Computed values

* MoSSe, ultrathin sheet, strained -1% along both in-plane axes: r2SCAN meta-GGA ionization potential 5.77 eV
* In2AlGaN4 (Cm), +0.5% biaxial strain in the (100) plane: HSE06@PBE calculated smallest direct gap 1.845 eV